Simulation summary

compound	symmetry	system	theory	remark	result
Y3AuZn2Al3	P-62m, #189	-	WC	-	electronic density of states near the Fermi level (within about 0.2 eV) 0.490 states/eV per atom
In3GaAl2Sb5P	Cm	-	PET-MAD-S 1.6 (machine-learned potential)	-	compression modulus 49 GPa
Ba2PdSe	R-3m	-	r2SCAN+rVV10	-	effective mass of electrons 0.31 m0
Hf3Ni3Ge2Si	P-62m, #189	-	HSE06 hybrid DFT	-	computed energy band gap 0.00 eV
Tl3SeO4F	I4/mcm, #140	+1.2% uniaxial strain parallel to [001]	r2SCAN meta-GGA	-	lattice parameter a 7.511 angstrom; c 11.97 angstrom; mass per unit volume 7.621 g/cc; mean NN distance 2.162 angstrom; smallest first-neighbour distance of oxygen 1.662 angstrom; maximum first-shell O–neighbour separation r_max 1.662 angstrom
La12PdAuIn4	P-62m, #189	ε_biax = -0.75% in the (0001) plane	HSE06 hybrid DFT	-	volume per atom 32.2 Å³ per atom
RbAgSiBr6	P312, #149	-	HSE06 hybrid DFT	-	formation energy per atom -0.94 eV per atom
Sn2Cd3S3Se2	R3m, #160	-	TPSS	-	computed energy band gap 0.61 eV
Li2CuBiS4	I-42m, #121	-	MACE-MPA-0 (machine-learned potential)	-	volume per atom 21.7 Å³ per atom
Al2Te5	C2/c	on the lattice of In2Te5	rVV10	-	mean NN distance 2.718 angstrom; mean Al-site bond distance (CN = 4) 2.720 angstrom
Fr2TeCl6	Fm-3m	+2.4% biaxial strain in the (110) plane	DFT (PBEsol)	-	volume per atom 33.7 Å³ per atom
Pt2PdMn3	P3m1, #156	-	DFT (PBEsol)	not the ground state	magnetic moment 1.61 μB per atom
Ga6AlAsSb6	R3m, #160	ε_biax = -1% in the (0001) plane	r2SCAN meta-GGA	-	electronic density of states near the Fermi level (within about 0.4 eV) 0.040 states/eV per atom; total energy per atom referenced to zero strain 2.388 meV per atom; mean in-plane stress σ_∥ (positive = tensile) -1.320 GPa
MnAl	Pm-3m, #221	+1.5% uniaxial strain parallel to [111]	DFT (PBEsol)	-	computed energy band gap 0.00 eV
Sr3CoVO6	R-3c, #167	-	r2SCAN meta-GGA	-	computed k-mesh bandgap (can be wider than the actual bandgap, values under 0.1 eV given as 0) 0.00 eV
CaZrN2	P4/nmm, #129	-	DFT-LDA	-	volume per atom 15.3 Å³ per atom
SC16 GaAs	Pa-3	+2.4% biaxial strain in the (001) plane, other dimensions held	PET-OMat-S (machine-learned potential)	-	total energy per atom referenced to zero strain 10.22 meV per atom; mean in-plane stress σ_∥ (positive = tensile) 2.959 GPa
CoTeCl	P-1, #2	same cell size and shape as CoSeCl	rVV10	doubtful	effective mass of electrons 0.61 m0
Zr4RuAlC2	P-6m2	at 8 GPa	r2SCAN meta-GGA	-	volumetric change -4.716 %
Au2In2Sb	P-3m1, #164	ε_biax = +2% in the (0001) plane, all other strains zero	DFT-LDA	doubtful	electronic density of states near the Fermi level (within about 0.2 eV) 0.409 states/eV per atom
Rb3TeO3F3	R3, #146	-	DFT (PBEsol)	-	computed minimum direct band gap 2.648 eV
Sr2SnH8	C2/m, #12	-	r2SCAN meta-GGA	-	computed minimum direct band gap 2.975 eV
Cs2Cd2PBi	P4mm, #99	-	DFT-LDA	-	formation energy per atom -0.35 eV per atom
Cr4AgHgSe8	F-43m, #216	parallel spin alignment	TM	-	computed energy band gap 0.00 eV